Computed values

Si_Pd in a-Pd80Si20, avg. over sites by RPBE on r2SCAN geometries (remark: not checked against measurements; a learned potential made the glass; only 2 sites gave a value; sites were chosen for an easy hop of the host's atom) => hopping barrier to a neighbouring vacant Pd site 0.37 eV